Simulation summary

When interstitial H near the interfaces of the Si(110)/SiO₂/HfO₂ stack (1.2 Å into the Si from interface 1, the upper (110) face of Si against SiO2, bonded to 1 O at charge +1, bonded to 1 Si at charge -1) is calculated with HISS (remark: one site in one model; its depth differs with its charge; the same calculation in HSE06 missed its lab check), the Et − Ev (+1/-1), Si is 1.24 eV. We ran HISS on oxygen vacancy near the interface of silicon (001) with SiO₂ (3.1 Å into the amorphous SiO2 from interface 2, at a site bonded to 2 Si) (remark: one site in one model; one charge is only metastable; its rebonding leaves an atom further out short of a bond; the defect moves or rebonds away from this site; not converged with the cell's size; the same calculation in HSE06 missed its lab check) and found that its Et − Ev (+2/0), Si is -0.71 eV. We ran TASK on a near-interface B–H complex (B on the Si site) in Si₄O₅N₂/Si(001) (1.1 Å into the Si from interface 1) (remark: one site in one model; one charge is only metastable; the same calculation in HSE06 missed its lab check) and found that its Et − Ev (+2/0), Si is -0.75 eV.